Relaxed structures from a DFT study of a free-standing 0.65 nm diameter [110] nanowire of Ta2Si (I4/mcm); 18 atoms per repeat

They can include metastable forms, forms that only their symmetry keeps from distorting, and reference structures, such as a clean host or a free molecule. Many lattices were held, and may come from another functional.

A wire (6 Si and 12 Ta atoms), relaxed in PBEsol:
18
Lattice="8.7257 0 0 0 16.1 0 0 -8.05 13.943" pbc="T F F"
Ta 0.82 2.965 4.899
Ta 3.543 2.965 4.899
Ta 5.183 5.084 4.899
Ta 7.906 5.084 4.899
Ta 6.544 2.95 6.14
Ta 2.181 5.1 6.14
Si 0 1.624 6.972
Si 4.363 1.624 6.972
Si 0 4.025 6.972
Si 4.363 4.025 6.971
Si 0 6.427 6.972
Si 4.363 6.426 6.972
Ta 2.181 2.95 7.803
Ta 6.544 5.1 7.803
Ta 5.183 2.965 9.044
Ta 7.906 2.965 9.044
Ta 0.82 5.085 9.044
Ta 3.543 5.085 9.044

A wire (6 Si and 12 Ta atoms), relaxed in r2SCAN:
18
Lattice="8.7257 0 0 0 16.1 0 0 -8.05 13.943" pbc="T F F"
Ta 0.8 2.953 4.883
Ta 3.562 2.953 4.883
Ta 5.163 5.097 4.883
Ta 7.925 5.097 4.883
Ta 6.544 2.958 6.128
Ta 2.181 5.092 6.128
Si 0 1.622 6.971
Si 4.363 1.622 6.971
Si 0 4.025 6.971
Si 4.363 4.025 6.971
Si 0 6.428 6.972
Si 4.363 6.428 6.972
Ta 2.181 2.958 7.815
Ta 6.544 5.092 7.815
Ta 5.163 2.953 9.06
Ta 7.925 2.953 9.06
Ta 0.8 5.097 9.06
Ta 3.562 5.097 9.06
